First-principles data

aluminum nitride AlN [P6₃mc, no. 186], ordered alloy formed by replacing 1 out of every 8 Al atoms with Sn, B4 parent lattice, cell formula Al₇SnN₈, cell symmetry P3m1, total charge 0, shear plane (101̄0), shear direction [1̄21̄0], all other stresses zero by RPBE -> true shear stress at a shear strain of 21% 15.3 GPa, true shear stress at a shear strain of 24.5% 15.9 GPa, true shear stress at a shear strain of 26.2% 15.9 GPa, true shear stress at a shear strain of 28% 15.3 GPa
Ge [Fd3̄m, no. 227], ordered alloy formed by replacing 1 out of every 8 Ge atoms with Si, charge-neutral Ge₇Si cell with P4̄3m symmetry, sheared on the (111) plane in the [112̄] direction, remaining stresses relaxed to zero by RPBE -> true shear stress at a shear strain of 21% 5.18 GPa, true shear stress at a shear strain of 24.5% 5.24 GPa, true shear stress at a shear strain of 28% 5.14 GPa, true shear stress at a shear strain of 31.5% 5.06 GPa
Ta [Im-3m], under a constant hydrostatic tension of 2 GPa, in shear on (112) along [-1-11], other stresses relaxed, stress and strain counted from the hydrostatic state by PBEsol -> true shear stress at a shear strain of 1.4% 0.85 GPa, true shear stress at a shear strain of 3.5% 2.08 GPa, true shear stress at a shear strain of 7% 3.98 GPa, true shear stress at a shear strain of 10.5% 5.35 GPa, true shear stress at a shear strain of 14% 6.09 GPa
indium phosphide InP [F4̄3m, no. 216], (110)[11̄0] shear loading, all other σij = 0 by RPBE -> true shear stress at a shear strain of 1.4% 0.29 GPa, true shear stress at a shear strain of 3.5% 0.71 GPa, true shear stress at a shear strain of 7% 1.40 GPa, true shear stress at a shear strain of 10.5% 2.06 GPa, true shear stress at a shear strain of 14% 2.66 GPa, true shear stress at a shear strain of 17.5% 3.21 GPa
gallium arsenide GaAs [F4̄3m, no. 216], ordered alloy formed by replacing 1 out of every 8 Ga atoms with Zn, charge-neutral Ga₇ZnAs₈ cell with F4̄3m symmetry, sheared on the (111) plane in the [112̄] direction, remaining stresses relaxed to zero by r²SCAN -> true shear stress at a shear strain of 21% 4.82 GPa, true shear stress at a shear strain of 24.5% 5.28 GPa, true shear stress at a shear strain of 28% 5.64 GPa, true shear stress at a shear strain of 31.5% 5.92 GPa, true shear stress at a shear strain of 35% 6.11 GPa, true shear stress at a shear strain of 38.5% 6.13 GPa
SiC [P6₃mc, no. 186], polytype 4H, shear plane (101̄0), shear direction [1̄21̄0], other σij = 0 by r²SCAN -> true shear stress at a shear strain of 21% 35.2 GPa, true shear stress at a shear strain of 24.5% 37.7 GPa, true shear stress at a shear strain of 28% 38.9 GPa, true shear stress at a shear strain of 31.5% 38.6 GPa, true shear stress at a shear strain of 35% 37.2 GPa
Cu [Fm3̄m, no. 225], (110)[001] shear loading, all other σij = 0 by PBEsol -> true shear stress at a shear strain of 1.4% 1.30 GPa, true shear stress at a shear strain of 3.5% 3.24 GPa, true shear stress at a shear strain of 7% 6.37 GPa, true shear stress at a shear strain of 10.5% 9.24 GPa, true shear stress at a shear strain of 14% 11.8 GPa, true shear stress at a shear strain of 17.5% 14.0 GPa
Si [Fd3̄m, no. 227], ordered alloy formed by replacing 1 out of every 16 Si atoms with As, charge-neutral Si₁₅As cell with F4̄3m symmetry, sheared on the (111) plane in the [112̄] direction, remaining stresses relaxed to zero by r²SCAN -> true shear stress at a shear strain of 21% 6.72 GPa, true shear stress at a shear strain of 24.5% 7.56 GPa, true shear stress at a shear strain of 28% 8.05 GPa, true shear stress at a shear strain of 31.5% 8.38 GPa, true shear stress at a shear strain of 35% 8.70 GPa, true shear stress at a shear strain of 36.7% 8.72 GPa
tungsten silicide WSi₂ [I4/mmm, no. 139], C11b phase, pure shear stress on the (110) plane in the [11̄1] direction by r²SCAN -> true shear stress at a shear strain of 1.4% 2.88 GPa, true shear stress at a shear strain of 3.5% 7.12 GPa, true shear stress at a shear strain of 7% 13.8 GPa, true shear stress at a shear strain of 10.5% 19.7 GPa, true shear stress at a shear strain of 14% 24.4 GPa, true shear stress at a shear strain of 17.5% 27.9 GPa
gallium nitride GaN [P6₃mc, no. 186], hexagonal wurtzite, shear plane (101̄1), shear direction [1̄21̄0], cell otherwise free to deform by RPBE -> true shear stress at a shear strain of 21% 17.5 GPa, true shear stress at a shear strain of 24.5% 19.4 GPa, true shear stress at a shear strain of 28% 20.8 GPa, true shear stress at a shear strain of 31.5% 21.3 GPa, true shear stress at a shear strain of 35% 20.8 GPa
TaN [P-6m2], WC-type structure, in shear on (11-22) along [-1-123], other stresses relaxed by r²SCAN -> true shear stress at a shear strain of 21% 65.2 GPa, true shear stress at a shear strain of 24.5% 72.3 GPa, true shear stress at a shear strain of 28% 74.7 GPa, true shear stress at a shear strain of 29.8% 73.5 GPa, true shear stress at a shear strain of 31.5% 69.2 GPa